Within r2SCAN, dilute-limit W incorporation in Y3Ag2Al7 (R-3m) (remark: it replaces Al) is found to have a dissolution enthalpy under solute-saturated conditions of 1.07 eV and a solute misfit volume of 1.6 Å³ per solute atom.

Dilute-limit Cu incorporation in SrPdBi (Pnma) was studied in r2SCAN+rVV10 (remark: it replaces Pd), where its dissolution enthalpy under solute-saturated conditions equals 0.30 eV and its solute misfit volume equals -1.4 Å³ per solute atom.

Within r2SCAN, a dilute Pd solute in L12 NiPt3 (Pm-3m) (remark: it replaces Ni) is found to have a dissolution enthalpy under solute-saturated conditions of 0.04 eV, a solute misfit volume of 4.0 Å³ per solute atom and a solute magnetic moment of 0.2 μB.

Dilute-limit Sb incorporation in Ir3Ge7 (Im-3m) was studied in r2SCAN (remark: it replaces Ge), where its dissolution enthalpy under solute-saturated conditions equals 1.05 eV and its solute misfit volume equals 9.3 Å³ per solute atom.

Within r2SCAN, dilute-limit As incorporation in hexagonal Laves phase TaCr2 (remark: it replaces Cr) is found to have a dissolution enthalpy under solute-saturated conditions of 0.24 eV and a solute misfit volume of 0.4 Å³ per solute atom.

Dilute-limit Bi incorporation in fluorite-type nickel disilicide was studied in r2SCAN (remark: it replaces Si), where its dissolution enthalpy under solute-saturated conditions equals 3.02 eV and its solute misfit volume equals 19.4 Å³ per solute atom.

Dilute substitutional O on the C site (O(C)) in V3CP (Cmcm) was studied in r2SCAN, where its dissolution enthalpy under solute-saturated conditions equals 0.80 eV and its solute misfit volume equals -0.4 Å³ per solute atom.

Dilute-limit Co incorporation in titanium silicon carbide MAX phase was studied in r2SCAN (remark: it replaces Si), where its dissolution enthalpy under solute-saturated conditions equals 1.39 eV, its solute misfit volume equals 1.6 Å³ per solute atom and its solute magnetic moment equals 1.6 μB.

Within r2SCAN, dilute substitutional B on the P site (BP) in MnCoP (Pnma) is found to have a dissolution enthalpy under solute-saturated conditions of 0.45 eV, a solute misfit volume of -4.6 Å³ per solute atom and a solute magnetic moment of -0.2 μB.

Dilute-limit Ru incorporation in nickel digermanide (Cmce) was studied in r2SCAN (remark: it replaces Ni), where its dissolution enthalpy under solute-saturated conditions equals -0.05 eV and its solute misfit volume equals 3.3 Å³ per solute atom.

Dilute-limit Zr incorporation in ThSi2-type yttrium disilicide was studied in r2SCAN (remark: it replaces Y), where its dissolution enthalpy under solute-saturated conditions equals 1.12 eV and its solute misfit volume equals -7.7 Å³ per solute atom.

A dilute Sn solute in W7Mo (Im-3m) was studied in r2SCAN (remark: it replaces W), where its dissolution enthalpy under solute-saturated conditions equals 1.55 eV, its solute misfit volume equals 3.5 Å³ per solute atom and its strongest impurity–vacancy binding energy (vacancy on a neighbouring site) equals 0.79 eV.

Within r2SCAN, a dilute Sc solute on Mn's site in antiperovskite Mn4N (Pm-3m) is found to have a dissolution enthalpy under solute-saturated conditions of 2.04 eV and a solute misfit volume of 7.0 Å³ per solute atom.

Dilute-limit La incorporation in kagome Fe3Sn2 was studied in r2SCAN (remark: it replaces Sn), where its dissolution enthalpy under solute-saturated conditions equals 2.02 eV, its solute misfit volume equals 8.1 Å³ per solute atom and its solute magnetic moment equals -0.2 μB.

A dilute Fe solute in Co2Al5 (P63/mmc) was studied in r2SCAN (remark: it replaces Co), where its dissolution enthalpy under solute-saturated conditions equals 0.15 eV and its solute misfit volume equals 0.5 Å³ per solute atom.

Dilute-limit Rh incorporation in Pd8Te (I4/mmm) was studied in r2SCAN (remark: it replaces Te), where its dissolution enthalpy under solute-saturated conditions equals 0.27 eV, its solute misfit volume equals -6.7 Å³ per solute atom and its solute magnetic moment equals 1.3 μB.

Within r2SCAN, a dilute Sn solute in Nb3Al2C (P4132) (remark: it replaces Al) is found to have a dissolution enthalpy under solute-saturated conditions of 0.40 eV and a solute misfit volume of 3.9 Å³ per solute atom.

Within r2SCAN+rVV10, dilute-limit Sb incorporation in laitakarite (Bi4Se3) (remark: it replaces Bi) is found to have a dissolution enthalpy under solute-saturated conditions of 0.02 eV and a solute misfit volume of -3.0 Å³ per solute atom.

Within r2SCAN, a dilute Fe solute in Ti8AlC4 (I4/m) (remark: it replaces Al) is found to have a dissolution enthalpy under solute-saturated conditions of 1.19 eV, a solute misfit volume of -2.7 Å³ per solute atom and a solute magnetic moment of 3.1 μB.

Dilute-limit Cu incorporation in distrontium rhodate (I4_1/acd) was studied in r2SCAN (remark: it replaces Rh), where its dissolution enthalpy under solute-saturated conditions equals 0.73 eV, its solute misfit volume equals -1.8 Å³ per solute atom and its solute magnetic moment equals 0.8 μB.

Within r2SCAN, dilute substitutional Ba on the Co site (BaCo) in dicobalt boride (I4/mcm) is found to have a dissolution enthalpy under solute-saturated conditions of 9.17 eV and a solute misfit volume of 18.2 Å³ per solute atom.

Within r2SCAN, dilute-limit Si incorporation in L12 Ni3Cu (remark: it replaces Cu) is found to have a dissolution enthalpy under solute-saturated conditions of -0.11 eV and a solute misfit volume of -1.3 Å³ per solute atom.

Dilute-limit Co incorporation in tetragonal tungsten disilicide was studied in r2SCAN (remark: it replaces W), where its dissolution enthalpy under solute-saturated conditions equals 1.96 eV, its solute misfit volume equals -2.7 Å³ per solute atom and its solute magnetic moment equals 1.4 μB.

Dilute substitutional O on the C site (OC) in monoclinic Nb6C5 (C2/m) was studied in r2SCAN, where its dissolution enthalpy under solute-saturated conditions equals 1.00 eV and its solute misfit volume equals -1.3 Å³ per solute atom.

Dilute-limit Te incorporation in eta2-CuAl was studied in r2SCAN (remark: it replaces Al), where its dissolution enthalpy under solute-saturated conditions equals 2.60 eV and its solute misfit volume equals 12.0 Å³ per solute atom.

Within r2SCAN, dilute-limit Mg incorporation in Ti2AlN MAX phase (remark: it replaces Al) is found to have a dissolution enthalpy under solute-saturated conditions of 0.42 eV and a solute misfit volume of 4.2 Å³ per solute atom.

Within r2SCAN, a dilute Ru solute in L12 Cu3Al (Pm-3m) (remark: it replaces Cu) is found to have a dissolution enthalpy under solute-saturated conditions of 1.21 eV and a solute misfit volume of 2.5 Å³ per solute atom.

Dilute-limit As incorporation in MnP-type palladium monogermanide (Pnma) was studied in r2SCAN (remark: it replaces Ge), where its dissolution enthalpy under solute-saturated conditions equals 0.33 eV and its solute misfit volume equals 1.5 Å³ per solute atom.

Within r2SCAN, dilute-limit Ag incorporation in Ni3P-type Ta3Ge (remark: it replaces Ta) is found to have a dissolution enthalpy under solute-saturated conditions of 1.52 eV and a solute misfit volume of 0.2 Å³ per solute atom.

Within r2SCAN, dilute-limit Ni incorporation in AlB2-type scandium diboride (remark: it replaces Sc) is found to have a dissolution enthalpy under solute-saturated conditions of 1.53 eV and a solute misfit volume of -6.7 Å³ per solute atom.

Within r2SCAN, dilute substitutional B on the Se site (BSe) in orthorhombic copper germanium selenide (Imm2) is found to have a dissolution enthalpy under solute-saturated conditions of 1.99 eV and a solute misfit volume of -22.8 Å³ per solute atom.

Dilute-limit Pt incorporation in cubic tantalum carbide was studied in r2SCAN (remark: it replaces C), where its dissolution enthalpy under solute-saturated conditions equals 4.24 eV, its solute misfit volume equals 15.1 Å³ per solute atom and its strongest impurity–vacancy binding energy (vacancy on a neighbouring site) equals -0.26 eV.